RbPdO6Br (#149), at the lattice parameters of CsPdO6Br; r2SCAN+D3(BJ)-ATM (remark: without LO-TO splitting); highest optical phonon frequency at Γ: 664 cm⁻¹
Cu2SiSeTe2 (#36); DFT (r2SCAN) (remark: without LO-TO splitting); highest optical phonon frequency at Γ: 364 cm⁻¹
GaB2NAs2 (#156); DFT (r2SCAN) (remark: without LO-TO splitting); highest optical phonon frequency at Γ: 898 cm⁻¹
ZrTi2Ni3Si3 (P3m1), +3% biaxial strain in the (0001) plane, other dimensions held; DFT-PBEsol (remark: without LO-TO splitting); highest optical phonon frequency at Γ: 340 cm⁻¹